We ran DFT (PBE) on neutral Va_O in rhombohedral scandium aluminate (space group R3c) (40-atom supercell, referenced to the pure elements) (remark: doubtful: it includes the strain energy of another functional's geometry) and found that its defect formation enthalpy ΔH_f is 6.42 eV.